PBEsol gives indium arsenide (space group F4̄3m) (in shear on (110) along [1-10], other stresses relaxed) (remark: not checked against measurements; another distortion may set in much earlier) a shear strain (engineering) at peak stress of 31.5 %.
RPBE predicts that germanium nitride (space group P6₃/m) (β-Si3N4-type structure, in shear on (01-10) along [0001], other stresses relaxed) (remark: not checked against measurements) has a shear strain (engineering) at peak stress of 21 %.
RPBE predicts that zirconium carbide (space group Fm3̄m) (in shear on (001) along [110], other stresses relaxed) (remark: not checked against measurements) has a shear strain (engineering) at peak stress of 24.5 %.
PBEsol gives indium nitride (space group P6₃mc) (wurtzite structure, in shear on (0001) along [2-1-10], other stresses relaxed) (remark: not checked against measurements) a shear strain (engineering) at peak stress of 26.6 %.